an O vacancy with added H near the interface of amorphous SiO2 on amorphous InGaZnO4 (model 2), 0.4 Å into the amorphous SiO2 from interface 1
functional: hybrid DFT (HSE06)
remark: one site in one model; includes a wider rearrangement of the stack; the passivant doesn't stay bonded at the defect; binding against interstitial H probably comes from the glass's unlike sites, not an attraction; an unsure charge correction; its depth differs with its charge; not checked against measurements
binding energy versus interstitial H 5.0 Å into amorphous SiO₂, positive if bound, E_F at the center of the a-InGaZnO₄ band gap: 1.69 eV